Calculated properties

trigonal Ba1 Li2 O2 [P-3m1] by HSE06 => calculated smallest direct gap 4.776 eV